DFT results

1. CsLiGd2S4 (Cmcm): r²SCAN+rVV10 n(Cs 5p) per atom summed over filled states 6.0, barycentre of the filled part of the Cs 5p band referenced to the valence band edge E_v -7.02 eV, n(Gd 5d) per atom summed over filled states 1.8, n(Gd 4f) per atom summed over filled states 7.1, barycentre of the filled part of the Gd 4f band referenced to the valence band edge E_v -3.97 eV, n(S 3p) per atom summed over filled states 4.9
2. SbP5O14 (Pnma, no. 62): r2SCAN distance between the nearest phosphorus and oxygen atoms 1.45 angstrom, distance between the nearest antimony and oxygen atoms 2.19 angstrom
3. Sc3Ir4P4 (Immm, no. 71): r2SCAN CIELAB lightness L* 72, CIE a* -2, b* value -4, CIE 1976 a,b chroma 4
4. Ca3Mg2Pd4 (C2/m): r2SCAN (remark: metallic, and in good metals electrons carry most of the heat) B/G 2.41, v_l 4.22 km s⁻¹, transverse wave speed c_T 2.18 km s⁻¹, average sound speed v_avg 2.44 km s⁻¹, Debye temperature 259 K, κ_min 0.61 W/m-K
5. Zr4V3Mn5 (Amm2, no. 38): r2SCAN (remark: metallic, and in good metals electrons carry most of the heat) B/G 1.33, v_l 4.78 km s⁻¹, transverse wave speed c_T 2.93 km s⁻¹, average sound speed v_avg 3.23 km s⁻¹, Debye temperature 378 K, κ_min 0.91 W/m-K
6. Tl(NO3)2 (P1): r2SCAN electron DOS mass m_de 2.7 m_0, conduction-band effective DOS at 300 K 1.1e+20 cm^-3, spacing of the two lowest CBs 1.24 eV, effective hole mass 8.3 m_0, hole DOS effective mass 8.6 m_0, effective density of states in the valence band at 300 K 6.3e+20 cm^-3
7. Na2MnZr2Se6 (C2/m): r²SCAN+rVV10 shifted to the HSE06 gap RI (long-wavelength limit) 2.75, electronic contribution to the dielectric constant 7.59, real refractive index (589 nm) 3.55, double refraction at long wavelengths 0.422, optical birefringence at 589 nm 1.279, threshold energy for direct absorption of 1 per micrometer 1.82 eV
8. Ca8AgAl2 (Immm, no. 71): r2SCAN mean atoms-in-molecules (AIM) charge on Ca 1.12 e, mean atoms-in-molecules (AIM) charge on Ag -2.72 e, mean atoms-in-molecules (AIM) charge on Al -3.13 e
9. MnFeAlS4 (P4122, no. 91): r2SCAN n(Mn 3d) per atom summed over filled states 5.3, barycentre of the filled part of the Mn 3d band referenced to the valence band edge E_v -2.89 eV, n(Fe 3d) per atom summed over filled states 6.0, barycentre of the filled part of the Fe 3d band referenced to the valence band edge E_v -4.72 eV, n(Al 3p) per atom summed over filled states 1.7, n(S 3p) per atom summed over filled states 4.9
10. CaRh2P2 (P3221, no. 154): r2SCAN volume per atom 17.6 Å³ per atom
11. MgCu4Al3 (P4/mmm): r2SCAN reflectance at a wavelength of 450 nm 74 %, reflectance at a wavelength of 550 nm 72 %, reflectance at a wavelength of 633 nm 69 %, reflectance at a wavelength of 650 nm 69 %
12. WFeNi2 (I-4m2): r2SCAN reflectance at a wavelength of 450 nm 60 %, reflectance at a wavelength of 550 nm 60 %, reflectance at a wavelength of 633 nm 55 %, reflectance at a wavelength of 650 nm 55 %
13. Ni5VO4(BO3)2 (Pmc21, no. 26): r²SCAN+U elastic stiffness constant C11 305 GPa, elastic stiffness constant C12 117 GPa, elastic stiffness constant C13 104 GPa, elastic stiffness constant C22 327 GPa, elastic stiffness constant C23 137 GPa, elastic stiffness constant C33 369 GPa
14. Sc4Co2RuGa (R-3m, no. 166): r2SCAN mean atoms-in-molecules (AIM) charge on Sc 1.46 e, mean atoms-in-molecules (AIM) charge on Co -1.16 e, mean atoms-in-molecules (AIM) charge on Ru -2.05 e, mean atoms-in-molecules (AIM) charge on Ga -1.46 e
15. Sr2Pt (Pnnm, no. 58): r2SCAN product of resistivity and electron mean free path along the least favourable axis 88.7 ×10⁻¹⁶ Ω m²
16. Ca4RhAg2 (R-3m, no. 166): r2SCAN reflectance at a wavelength of 450 nm 66 %, reflectance at a wavelength of 550 nm 65 %, reflectance at a wavelength of 633 nm 65 %, reflectance at a wavelength of 650 nm 65 %